crystal	symmetry	case	method	remark	lowest q = 0 optical phonon frequency ν_opt (minus sign if imaginary) [cm^-1]
Mg₂Mn₃STe₄	R3m, rhombohedral	-	r²SCAN	not the ground state	25.56
ruthenium tetroxide	I4̄2m, tetragonal	at a pressure of 1.5 GPa	LDA	-	124.4